Simulation summary

orthorhombic Mo2C, (010)-oriented surface, thickness t = 9.1 Å by GGA-PBE -> average nearest-neighbour interatomic distance 2.079 Å, vertical distance between the film's topmost and bottommost nuclei 7.655 Å, shortest interatomic distance 2.030 Å
SnGe2SeTe2 (space group P3m1, trigonal), (11-20)-oriented surface, thickness t = 8.3 Å by DFT-LDA -> average nearest-neighbour interatomic distance 2.686 Å, vertical distance between the film's topmost and bottommost nuclei 6.465 Å, shortest interatomic distance 2.568 Å